ZnS(110) (F4̄3m)/GeTe(110) (Fm3̄m) stack; r2SCAN+rVV10; interface separation energy: 0.252 J m⁻²; closest atomic contact across the interface: 2.85 Å; interface dipole potential: 0.421 eV
Fm-3m Ag(111) on Pa-3 SrN2O6(111); r2SCAN+rVV10; closest atomic contact across the interface: 2.49 Å; interface dipole potential: -0.447 eV
P42/mnm TaO2(100) on Ia-3 Lu2O3(110); r2SCAN+rVV10; closest atomic contact across the interface: 1.88 Å; interface dipole potential: 2.42 eV
Tl2Ge2O7 [P21/c]; r2SCAN, without spin-orbit coupling, at 300 K; electron effective mass for density of states calculations: 0.20 m_e; hole DOS mass: 3.36 m_e
Ni3P [I-4]; DFT-r2SCAN; bulk modulus: 221 GPa [experimental value: bulk modulus 195 GPa (schreibersite, 298 K, isothermal, 3rd-order Birch-Murnaghan fit, powder and single-crystal data combined, synchrotron XRD compression)]
AgBr(110) (Fm3̄m) on a HfO₂(101̄) (P2₁/c) substrate; r2SCAN+rVV10 with HSE06 band edges; VBM of the film relative to the substrate: 1.28 eV; CBM of the film relative to the substrate: -2.44 eV
CdS(101̄0) (P6₃mc) on a SnO₂(110) (P4₂/mnm) substrate; r2SCAN+rVV10 with HSE06 band edges; VBM of the film relative to the substrate: 1.43 eV; CBM of the film relative to the substrate: 0.771 eV
bilayer with PtS₂ on top of Mo₀.₂₅W₀.₇₅S₂; r2SCAN+rVV10 with HSE06 band edges (remark: this method failed a lab check: barrier for holes); VBM of the bottom layer relative to the top layer: 0.929 eV